Calculated properties

amorphous phase of GeSe, reaction Ge-Se + NH3 → Ge-NH2 + H-Se of one molecule with one Ge-Se bond, at one 2.4 Å bond picked as typical, with the attacked Ge bonded to 2 Se and 2 Ge, and the leaving Se to 2 Ge at an angle of 94° to the bond, at the transition state / r²SCAN+rVV10 (remark: a learned potential made the glass; other bonds change too; a higher saddle may lie on the way) / Bader charge of the attacked Ge: 0.81 e / Bader charge of the leaving Se: -0.34 e / Bader charge of the molecule's N: -1.34 e / Bader charge of the transferred H: 0.04 e
amorphous phase of GeSe2, reaction Ge-Se + H2O → Ge-OH + H-Se of one molecule with one Ge-Se bond, at one 2.4 Å bond picked for a low product, with the attacked Ge bonded to 4 Se, and the leaving Se to 1 Se and 1 Ge at an angle of 108° to the bond, with the molecule beside it, before it reacts / r²SCAN+rVV10 (remark: a learned potential made the glass) / Bader charge of the attacked Ge: 0.94 e / Bader charge of the leaving Se: -0.18 e / Bader charge of the molecule's O: -1.27 e / Bader charge of the transferred H: 0.62 e